Simulation summary

Within r2SCAN meta-GGA, Y2HfO5 (space group Cmcm) is found to have a lattice contribution to the thermal conductivity at 300 K, maximized over direction (Boltzmann equation, r2SCAN functional) of 11.71 W/(m K) and a lattice heat conductivity over linear thermal expansivity (λ$_{lat}$/α) at 300 K with the r2SCAN functional of 2.41 MW/m.
Within r2SCAN meta-GGA, sillimanite (Al$_{2}$SiO$_{5}$) (space group Pnma) (temperature: 300) is found to have a lattice contribution to the thermal conductivity at 300 K, maximized over direction (Boltzmann equation, r2SCAN functional) of 28.93 W/(m K), an average lattice thermal conductivity κ$_{L}$ at 300 K without isotope scattering (Boltzmann transport equation, r2SCAN) of 19.02 W/(m K), a relative weight of four-phonon processes in the scattering of heat-conducting phonons at 300 K (r2SCAN Boltzmann transport) of 7.9 %, a Λ at κ$_{cum}$/κ$_{L}$ = 0.5 (r2SCAN phonon BTE, 300 K) of 55.8 nm, a BTE-calculated LTC along the a axis at 300 K using r2SCAN of 13.27 W/(m K) and a κ$_{ph}$(300 K) parallel to b from the Peierls–Boltzmann equation at the r²SCAN level of 14.16 W/(m K). In experiments on it, the thermal conductivity is 9.11 W/(m K) (sillimanite, 298 K).
Within r2SCAN meta-GGA, CuNb$_{3}$O$_{8}$ (space group P-1) (temperature: 300) is found to have a lattice contribution to the thermal conductivity at 300 K, maximized over direction (Boltzmann equation, r2SCAN functional) of 7.96 W/(m K), an average lattice thermal conductivity κ$_{L}$ at 300 K without isotope scattering (Boltzmann transport equation, r2SCAN) of 5.81 W/(m K), a relative weight of four-phonon processes in the scattering of heat-conducting phonons at 300 K (r2SCAN Boltzmann transport) of 10.4 %, a Λ at κ$_{cum}$/κ$_{L}$ = 0.5 (r2SCAN phonon BTE, 300 K) of 12.8 nm, a BTE-calculated LTC along the a axis at 300 K using r2SCAN of 6.97 W/(m K) and a κ$_{ph}$(300 K) parallel to b from the Peierls–Boltzmann equation at the r²SCAN level of 7.65 W/(m K).
BeGeN$_{2}$ (space group Pna2$_{1}$) was studied in r2SCAN meta-GGA, where its lattice contribution to the thermal conductivity at 300 K, maximized over direction (Boltzmann equation, r2SCAN functional) equals 68.83 W/(m K) and its lattice heat conductivity over linear thermal expansivity (λ$_{lat}$/α) at 300 K with the r2SCAN functional equals 16.29 MW/m.
ordered Mg$_{0.25}$Zn$_{0.75}$Sb (space group P2$_{1}$) (temperature: 300) was studied in r2SCAN meta-GGA, where its lattice contribution to the thermal conductivity at 300 K, maximized over direction (Boltzmann equation, r2SCAN functional) equals 1.66 W/(m K), its average lattice thermal conductivity κ$_{L}$ at 300 K without isotope scattering (Boltzmann transport equation, r2SCAN) equals 1.61 W/(m K), its relative weight of four-phonon processes in the scattering of heat-conducting phonons at 300 K (r2SCAN Boltzmann transport) equals 7.9 %, its Λ at κ$_{cum}$/κ$_{L}$ = 0.5 (r2SCAN phonon BTE, 300 K) equals 61.7 nm, its BTE-calculated LTC along the a axis at 300 K using r2SCAN equals 1.54 W/(m K) and its κ$_{ph}$(300 K) parallel to b from the Peierls–Boltzmann equation at the r²SCAN level equals 1.66 W/(m K).
Within r2SCAN meta-GGA, Al$_{6}$WO$_{12}$ (space group R-3) (temperature: 300) is found to have a lattice contribution to the thermal conductivity at 300 K, maximized over direction (Boltzmann equation, r2SCAN functional) of 7.34 W/(m K), an average lattice thermal conductivity κ$_{L}$ at 300 K without isotope scattering (Boltzmann transport equation, r2SCAN) of 6.57 W/(m K), a relative weight of four-phonon processes in the scattering of heat-conducting phonons at 300 K (r2SCAN Boltzmann transport) of 3.3 %, a Λ at κ$_{cum}$/κ$_{L}$ = 0.5 (r2SCAN phonon BTE, 300 K) of 27.8 nm, a BTE-calculated LTC along the a axis at 300 K using r2SCAN of 6.17 W/(m K) and a κ$_{ph}$(300 K) parallel to b from the Peierls–Boltzmann equation at the r²SCAN level of 6.17 W/(m K).
GeTe$_{2}$O$_{8}$ (space group C2/m) (temperature: 300) was studied in r2SCAN+rVV10, where its lattice contribution to the thermal conductivity at 300 K, maximized over direction (Boltzmann equation, r2SCAN functional) equals 22.06 W/(m K), its average lattice thermal conductivity κ$_{L}$ at 300 K without isotope scattering (Boltzmann transport equation, r2SCAN) equals 13.23 W/(m K), its relative weight of four-phonon processes in the scattering of heat-conducting phonons at 300 K (r2SCAN Boltzmann transport) equals 5.0 %, its Λ at κ$_{cum}$/κ$_{L}$ = 0.5 (r2SCAN phonon BTE, 300 K) equals 54.9 nm, its BTE-calculated LTC along the a axis at 300 K using r2SCAN equals 14.56 W/(m K) and its κ$_{ph}$(300 K) parallel to b from the Peierls–Boltzmann equation at the r²SCAN level equals 22.06 W/(m K).
Within r2SCAN+rVV10, HgZnSnTe4 (space group I-4) (temperature: 300) is found to have a lattice contribution to the thermal conductivity at 300 K, maximized over direction (Boltzmann equation, r2SCAN functional) of 1.45 W/(m K), an average lattice thermal conductivity κ$_{L}$ at 300 K without isotope scattering (Boltzmann transport equation, r2SCAN) of 1.46 W/(m K), a relative weight of four-phonon processes in the scattering of heat-conducting phonons at 300 K (r2SCAN Boltzmann transport) of 17.0 %, a Λ at κ$_{cum}$/κ$_{L}$ = 0.5 (r2SCAN phonon BTE, 300 K) of 60.1 nm, a BTE-calculated LTC along the a axis at 300 K using r2SCAN of 1.45 W/(m K) and a κ$_{ph}$(300 K) parallel to b from the Peierls–Boltzmann equation at the r²SCAN level of 1.45 W/(m K).
BePO$_{2}$N (space group Cm) (temperature: 300) was studied in r2SCAN meta-GGA, where its lattice contribution to the thermal conductivity at 300 K, maximized over direction (Boltzmann equation, r2SCAN functional) equals 146.31 W/(m K), its average lattice thermal conductivity κ$_{L}$ at 300 K without isotope scattering (Boltzmann transport equation, r2SCAN) equals 89.19 W/(m K), its relative weight of four-phonon processes in the scattering of heat-conducting phonons at 300 K (r2SCAN Boltzmann transport) equals 5.0 %, its Λ at κ$_{cum}$/κ$_{L}$ = 0.5 (r2SCAN phonon BTE, 300 K) equals 75.2 nm, its BTE-calculated LTC along the a axis at 300 K using r2SCAN equals 59.75 W/(m K) and its κ$_{ph}$(300 K) parallel to b from the Peierls–Boltzmann equation at the r²SCAN level equals 146.31 W/(m K).
Within r2SCAN meta-GGA, Cu$_{2}$CdSiTe$_{4}$ (space group I-4) (temperature: 300) is found to have a lattice contribution to the thermal conductivity at 300 K, maximized over direction (Boltzmann equation, r2SCAN functional) of 3.61 W/(m K), an average lattice thermal conductivity κ$_{L}$ at 300 K without isotope scattering (Boltzmann transport equation, r2SCAN) of 3.55 W/(m K), a relative weight of four-phonon processes in the scattering of heat-conducting phonons at 300 K (r2SCAN Boltzmann transport) of 13.7 %, a Λ at κ$_{cum}$/κ$_{L}$ = 0.5 (r2SCAN phonon BTE, 300 K) of 78.7 nm, a BTE-calculated LTC along the a axis at 300 K using r2SCAN of 3.61 W/(m K) and a κ$_{ph}$(300 K) parallel to b from the Peierls–Boltzmann equation at the r²SCAN level of 3.61 W/(m K).
Within r2SCAN meta-GGA, half-Heusler LiAlGe (temperature: 300) is found to have a lattice contribution to the thermal conductivity at 300 K, maximized over direction (Boltzmann equation, r2SCAN functional) of 18.77 W/(m K), an average lattice thermal conductivity κ$_{L}$ at 300 K without isotope scattering (Boltzmann transport equation, r2SCAN) of 19.78 W/(m K), a relative weight of four-phonon processes in the scattering of heat-conducting phonons at 300 K (r2SCAN Boltzmann transport) of 4.5 %, a Λ at κ$_{cum}$/κ$_{L}$ = 0.5 (r2SCAN phonon BTE, 300 K) of 157.2 nm, a BTE-calculated LTC along the a axis at 300 K using r2SCAN of 18.77 W/(m K) and a κ$_{ph}$(300 K) parallel to b from the Peierls–Boltzmann equation at the r²SCAN level of 18.77 W/(m K).
GeS$_{2}$ (germanium(IV) sulfide) (space group P-4m2) (temperature: 300) was studied in r2SCAN+rVV10, where its lattice contribution to the thermal conductivity at 300 K, maximized over direction (Boltzmann equation, r2SCAN functional) equals 37.45 W/(m K), its average lattice thermal conductivity κ$_{L}$ at 300 K without isotope scattering (Boltzmann transport equation, r2SCAN) equals 26.74 W/(m K), its relative weight of four-phonon processes in the scattering of heat-conducting phonons at 300 K (r2SCAN Boltzmann transport) equals 8.0 %, its Λ at κ$_{cum}$/κ$_{L}$ = 0.5 (r2SCAN phonon BTE, 300 K) equals 54.4 nm, its BTE-calculated LTC along the a axis at 300 K using r2SCAN equals 37.45 W/(m K) and its κ$_{ph}$(300 K) parallel to b from the Peierls–Boltzmann equation at the r²SCAN level equals 37.45 W/(m K).
Within r2SCAN+rVV10, Tl2InGaTe4 (space group I-42m) (temperature: 300) is found to have a lattice contribution to the thermal conductivity at 300 K, maximized over direction (Boltzmann equation, r2SCAN functional) of 0.80 W/(m K), an average lattice thermal conductivity κ$_{L}$ at 300 K without isotope scattering (Boltzmann transport equation, r2SCAN) of 0.45 W/(m K), a relative weight of four-phonon processes in the scattering of heat-conducting phonons at 300 K (r2SCAN Boltzmann transport) of 30.8 %, a Λ at κ$_{cum}$/κ$_{L}$ = 0.5 (r2SCAN phonon BTE, 300 K) of 3.4 nm, a BTE-calculated LTC along the a axis at 300 K using r2SCAN of 0.27 W/(m K) and a κ$_{ph}$(300 K) parallel to b from the Peierls–Boltzmann equation at the r²SCAN level of 0.27 W/(m K).
Bi$_{3}$ScS$_{6}$ (space group R-3) was studied in r2SCAN+rVV10, where its lattice contribution to the thermal conductivity at 300 K, maximized over direction (Boltzmann equation, r2SCAN functional) equals 1.42 W/(m K).
Within r2SCAN meta-GGA, Mg2Ta2V2O9 (space group P-3c1) (temperature: 300) (remark: without scattering by spins) is found to have a lattice contribution to the thermal conductivity at 300 K, maximized over direction (Boltzmann equation, r2SCAN functional) of 9.13 W/(m K), an average lattice thermal conductivity κ$_{L}$ at 300 K without isotope scattering (Boltzmann transport equation, r2SCAN) of 9.10 W/(m K), a BTE-calculated LTC along the a axis at 300 K using r2SCAN of 9.13 W/(m K), a κ$_{ph}$(300 K) parallel to b from the Peierls–Boltzmann equation at the r²SCAN level of 9.13 W/(m K) and a lattice contribution to the c-axis thermal conductivity at 300 K from Boltzmann transport theory at the r2SCAN level of 8.91 W/(m K).
Within r2SCAN meta-GGA, InI3 (space group P-3) (temperature: 300) is found to have a lattice contribution to the thermal conductivity at 300 K, maximized over direction (Boltzmann equation, r2SCAN functional) of 0.45 W/(m K), an average lattice thermal conductivity κ$_{L}$ at 300 K without isotope scattering (Boltzmann transport equation, r2SCAN) of 0.43 W/(m K), a relative weight of four-phonon processes in the scattering of heat-conducting phonons at 300 K (r2SCAN Boltzmann transport) of 13.0 %, a Λ at κ$_{cum}$/κ$_{L}$ = 0.5 (r2SCAN phonon BTE, 300 K) of 24.5 nm, a BTE-calculated LTC along the a axis at 300 K using r2SCAN of 0.45 W/(m K) and a κ$_{ph}$(300 K) parallel to b from the Peierls–Boltzmann equation at the r²SCAN level of 0.45 W/(m K).